Computed values

CaNiCuGa (#160) / r2SCAN / heat of formation -0.34 eV per atom
TiCo3Zn2 (Cmmm) / r2SCAN / heat of formation -0.16 eV per atom
Cs₂CaGeBr₆ (#225) / r2SCAN+rVV10 / heat of formation -1.72 eV per atom
Rb₂MgBrCl₃ (#71) / r2SCAN+rVV10 / heat of formation -2.18 eV per atom
LaIrCu (#74) / r2SCAN / heat of formation -0.50 eV per atom
Au5In3 (Cmmm) / r2SCAN / heat of formation -0.11 eV per atom
CsLaFeS₃ (#11) / r2SCAN+rVV10 / heat of formation -1.61 eV per atom
Zr₁₂Zn₃Al (#123) / r2SCAN / heat of formation -0.17 eV per atom
C24H20CdN10O6 (P-1) / r2SCAN+rVV10 / heat of formation -0.08 eV per atom
V2Ni6Cu (P42/mnm) / r2SCAN / heat of formation -0.15 eV per atom
CuScSe₂ (#14) / r2SCAN / heat of formation -1.29 eV per atom
Ni₈B₂As (#12) / r2SCAN / heat of formation -0.17 eV per atom